DFT results

Compound	Symmetry	Theory	Remark	C44 [GPa]	Polycrystalline Poisson's ratio ν (Hill average)	Longitudinal sound velocity vl (polycrystalline) [km s⁻¹]	Polycrystalline transverse sound velocity [km s⁻¹]	θD^el [K]
NbMnAs	P-62m	r2SCAN	not the ground state; doubtful	90.92	0.298	5.256	2.820	376.6